First-principles data

compound  symmetry  case  method  result  measured
γ-cuprous iodide  -  compare: mixture  PBEsol against the same mixture relaxed again  PBEsol energy relative to the mixture of competing phases 28 meV/atom  -
MoMg3N4  C2/m  -  r2SCAN meta-GGA  theoretical band gap 0.7 eV  -
Ga2Hg5S8  I-4m2  -  r²SCAN+rVV10  theoretical smallest direct band-gap energy Eg,dir 0.90 eV  -
CaNaAs  P4/nmm  -  r2SCAN meta-GGA  ρ_calc 3.11 g/cm^3; E_hull (compound itself excluded from the hull) 37 meV/atom; cohesive energy per atom 3.03 eV per atom  -
Ni2YC2  Pm  -  r2SCAN meta-GGA  ρ_calc 6.48 g/cm^3; E_hull (compound itself excluded from the hull) 45 meV/atom; cohesive energy per atom 6.05 eV per atom; total density of states (TDOS) at EF 0.39 per eV per atom  -
CoGaSe3  C2/c  -  r²SCAN+rVV10  net spin moment 0.0 μ_B/atom  -
Ni3CoO4  R-3m  -  HSE06 hybrid DFT  theoretical band gap 3.8 eV  -
Re2La2O7  Fd-3m  -  r2SCAN meta-GGA  maximum local moment m_max 1.42 μ_B; magnetization 0.00 T; E(lowest non-FM order) − E(FM) -111 meV per magnetic atom  -
iron orthotantalate (FeTaO4)  P2/c  -  r²SCAN+U+rVV10  maximum local moment m_max 3.99 μ_B; magnetization 0.00 T; E(lowest non-FM order) − E(FM) -23.2 meV per magnetic atom  FeTaO4 (P42/mnm): ordered moment 2.96 μB (for Fe, 77 K)
IrFe3Y2  R-3m  -  r2SCAN meta-GGA  bulk modulus 122 GPa  -
Mo2CrBe3N6  Cm  -  r2SCAN meta-GGA  net spin moment 0.0 μ_B/atom  -
CaNb3O6  Immm  -  r2SCAN meta-GGA  formation enthalpy -2.9 eV per atom  -